First-principles data

* YAu2AgGa2 (P-3m1, No. 164): MACE-MPA-0 (machine-learned potential) shear modulus (Hill average) 26.46 GPa, Young's modulus (Hill average) 71.87 GPa, elastic constant C11 148.6 GPa, elastic constant C12 83.16 GPa, elastic constant C13 57.61 GPa, elastic constant C33 97.24 GPa
* GaScIn2N4 (Cmmm, No. 65): MACE-MPA-0 (machine-learned potential) lowest optical phonon at the zone centre (negative if imaginary) -53.65 cm⁻¹
* K3Na6As2P (Immm, No. 71), (010)-plane biaxial strain: +3%, cell clamped out of plane: HSE06 calculated band gap 1.03 eV
* ordered TiSi0.5Ge0.5 (Amm2, No. 38): PBEsol+SOC calculated band gap 0.00 eV
* AuAgAl2 (P4/mmm): PET-OMat-S (machine-learned potential) elastic constant C11 84.13 GPa, elastic constant C12 84.97 GPa, elastic constant C13 79.82 GPa, elastic constant C33 210.1 GPa, elastic constant C44 29.03 GPa
* Ta2MoRh (P4/mmm): HSE06 density of states within about 0.2 eV of the Fermi level 0.543 states/eV per atom, mean Fermi velocity 4.938 10⁵ m/s, shear modulus (Hill average) 89.59 GPa, Young's modulus (Hill average) 240.4 GPa, elastic constant C11 385.7 GPa, elastic constant C12 213.4 GPa
* Cs2CaBrClI2 (Immm, No. 71): HSE06 calculated band gap 5.27 eV
* zincite (ZnO), uniaxially strained by +1% along [11-20]: GGA-PBEsol calculated smallest direct gap 0.690 eV [expt.: unstrained ZnO (hexagonal, P63mc): band gap = 3.3 eV]
* ZrCuPdAu (Pmmm): vdW-DF-cx density of states within about 0.2 eV of the Fermi level 1.091 states/eV per atom, mean Fermi velocity 2.913 10⁵ m/s
* BaZnAsH (P3m1): rSCAN volume 20.7 Å³ per atom
* Sc3Tl2InTe6 (C2/m, No. 12): GGA-PBEsol energy of formation -0.88 eV per atom
* In6As5N (P31m, No. 157): r²SCAN (remark: without LO-TO splitting) top optical phonon 483 cm⁻¹
* Zn2AlIn3O8 (R-3m): GGA-PBEsol transverse speed of sound in a polycrystal 3.286 km/s, elastic Debye temperature 479.5 K
* CsKTiF6 (P312): MS-PBEl (remark: doubtful) hole mass (harmonic mean over directions) 5.985 m_e
* L12 ZrPt3, (001)-plane biaxial strain: -1.5%: MACE-MPA-0 (machine-learned potential) lowest optical phonon at the zone centre (negative if imaginary) 108.6 cm⁻¹
* MgV2O6 (C2/m, No. 12), uniaxially strained by -2.4% along [100]: HSE06 (remark: doubtful: a label or description may not fit the structure that was computed) calculated smallest direct gap 4.313 eV